Computed values

At the DFT-r2SCAN level, Cd2MoO4(SeO3) (P2_1) shows a density of 4.87 g/cm³, an energy above competing phases of 12 meV/atom and a cohesive energy of 4.30 eV/atom.
Measurements on NbN (NaCl type, Fm-3m) find a density of 8.4 g/cm³ and a cohesive energy of 7.405 eV per atom. According to DFT-r2SCAN, anti-NiAs-type NbN has a density of 8.33 g/cm³, an energy above competing phases of 27 meV/atom, a cohesive energy of 6.92 eV/atom and a states at Fermi level of 0.17 per eV per atom.
At the DFT-r2SCAN level, Heusler Rh2MnSn shows a density of 10.31 g/cm³, an energy above competing phases of -82 meV/atom, a cohesive energy of 4.94 eV/atom and a states at Fermi level of 0.29 per eV per atom.
According to r2SCAN+rVV10, Ga4SnSb2Te (I-4) has a density of 5.51 g/cm³, an energy above competing phases of 26 meV/atom and a cohesive energy of 3.14 eV/atom.